Simulation summary

According to transition-state theory on HSE06-D3(BJ)//r2SCAN+rVV10, the reaction O-[C3H9Si]* + HfCl4 → O-HfCl3* + [C3H9Si]Cl at a full inhibitor layer of (dimethylamino)trimethylsilane (bound by SiMe3(NMe2) + H* → SiC3H9* + C2H7N; 3.1 per nm²), less one molecule per cell, on hydroxylated monoclinic HfO2(-111), with 2.3 terminal OH and 2.3 bridging OH per nm² (1.31 nm² cell, gas at 10 Pa) (remark: not checked against measurements; the reference layer relaxed to a lower form; with estimated vibrations) has a log10(k/s⁻¹) from the adsorbed state at 250 °C of -1.4.

At the r2SCAN+rVV10 level, the reaction [C6H6N]* + Mo(MeCp)(CO)2(NO) → [C6H6N]Mo(MeCp)(CO)(NO)* + CO (Mo(MeCp)(CO)2(NO) = dicarbonyl(methylcyclopentadienyl)(nitrosyl)molybdenum) at a full inhibitor layer of aniline (bound by aniline → C6H6N* + ½ H2; 4.5 per nm²) on clean TiN(100) (simulation cell cross-section 1.78 nm²) (remark: not checked against measurements; from a constrained structure, not a true saddle; its electronic state is in doubt) shows an activation barrier from the adsorbed state of 4.20 eV.